Calculated properties

| Formula | Space group | System | Functional | Result |
|---|---|---|---|---|
| Al₃PtNi₂ | P3m1 | +1% biaxial strain parallel to (10-10) | EAM (force field) | atomic volume 14.4 Å³ per atom |
| Pd₄La₂As₃Sb | P-4m2 | - | r2SCAN meta-GGA | ΔE_f -0.97 eV/atom |